Within HSE06, Ag3TlZrS4 (space group P-43m) (+1% biaxial strain in the (001) plane) is found to have a mean electron mass of 0.65 electron masses.
SrPtS2O (space group Cmcm) was studied in r2SCAN, where its mean electron mass equals 0.61 electron masses.
As2Mg2O8Pb (space group R-3) was studied in r2SCAN, where its mean electron mass equals 0.66 electron masses.
AlNaS2 (space group R3m) was studied in PBEsol, where its mean electron mass equals 0.45 electron masses.
Within LDA, O4Sn3Zn (space group Amm2) is found to have a mean electron mass of 0.36 electron masses.
Within HSE06+D3(BJ), C2H6Se2 (space group P212121) (remark: doubtful) is found to have a mean electron mass of 1.26 electron masses.
Within LDA, CdSe3Te2Zn4 (space group Cm) (-0.8% biaxial strain in the (001) plane) is found to have a mean electron mass of 0.06 electron masses.
Within HLE17, H2Ca2O3 (space group P-3m1) (+1.6% uniaxial strain along [11-20], other dimensions held) is found to have a mean electron mass of 0.62 electron masses.